When the (010) surface of ScNbP in Pnma (10.6 Å film) is calculated with r²SCAN (remark: doubtful: it includes the strain energy of another functional's geometry), the surface energy is 2.1 J/m2. When a neutral Se-on-Pt antisite (site 1 of 3) in PtSe in P42/m (32-atom cell, Se-rich) is calculated with LDA (remark: doubtful: it includes the strain energy of another functional's geometry), the formation energy is 0.2 eV. When MnPt2Ni9 in P-3m1 is calculated with MACE-MPA-0 (machine-learned potential), the volume is 12 Å³/atom. We ran HSE06 on a V_Mg^0 center in ordered Mg0.25Cd0.5Zn0.25Se in P-42m (32-atom supercell) (remark: doubtful) and found that its net spin moment of the cell is 0.250 μB and its largest spin moment on one atom is 0.034 μB. When ordered In0.2Ga0.2Al0.6Sb in Cm is calculated with LDA, the hole mass (harmonic mean over directions) is 0.105 m_e. When Al4GaP2As3 in Cm is calculated with mBEEF (remark: doubtful: it includes the strain energy of another functional's geometry), the formation energy is -0.7 eV/atom. We ran PBEsol on CrRh(100) in Cmmm (d_slab = 11.4 Å) and found that its calculated band gap is 0.0 eV. When a (10-10)-oriented film of Cu2Al (approximately 11 Å thick, {211} in cubic notation, with platinum replacing the outermost aluminum) is calculated with PBEsol, the calculated band gap is 0.0 eV.